Calculated properties

[PET-OMat-S (machine-learned potential)] L1₂-ordered Pt3Ag, ε_[110] = -1%, uniaxial: softest optical mode frequency at q = 0 (negative if unstable) = 109.3 cm⁻¹